Computed values

| Crystal | Space group | System | Theory | Remark | Result |
|---|---|---|---|---|---|
| ordered Hf0.5Zr0.5O2 | P-1 | point defect Sr_Zr, an ordered alloy | r²SCAN | - | N_unpaired (q = 0) 0.0; N_unpaired (q = -1) 1; N_unpaired (q = -2) 0.0 |
| ordered Ga0.25Al0.75P | P-43m | point defect Pb_Al, an ordered alloy | r²SCAN | - | N_unpaired (q = +1) 0.0; N_unpaired (q = 0) 1 |
| orthorhombic strontium bismuth tantalum oxide | Cmc2_1 | point defect Zn_Bi | r²SCAN | - | N_unpaired (q = +3) 0.0; N_unpaired (q = +2) 1; N_unpaired (q = -1) 0.0; Zn site-projected magnetic moment inside the PAW augmentation sphere, defect charge +2 0.01 Bohr magnetons |
| luzonite Ga3AlAs4 | P-43m | Ti on Al's site, an ordered alloy | r²SCAN | the spin is unsure | N_unpaired (q = +1) 0.0; N_unpaired (q = 0) 1; N_unpaired (q = -1) 2; Ti site-projected magnetic moment inside the PAW augmentation sphere, defect charge 0 0.86 Bohr magnetons; Ti site-projected magnetic moment inside the PAW augmentation sphere, defect charge -1 1.44 Bohr magnetons |
| ordered Mg0.25Zn0.75Se | P-43m | point defect Ta_Mg, an ordered alloy | r²SCAN | the spin is unsure | N_unpaired (q = +3) 0.0; N_unpaired (q = +2) 1; N_unpaired (q = +1) 2; Ta site-projected magnetic moment inside the PAW augmentation sphere, defect charge +2 0.68 Bohr magnetons; Ta site-projected magnetic moment inside the PAW augmentation sphere, defect charge +1 1.29 Bohr magnetons |
| ordered In0.5Al0.5P | P-4m2 | point defect Cd_Al | r²SCAN | - | N_unpaired (q = 0) 1; N_unpaired (q = -1) 0.0; Cd site-projected magnetic moment inside the PAW augmentation sphere, defect charge 0 0.02 Bohr magnetons |
| orthorhombic lead(II) zirconate | - | point defect N_i | r²SCAN | a lower state may be missing; the spin is unsure; the guest may have taken a host atom's site | N_unpaired (q = -3) 0.0 |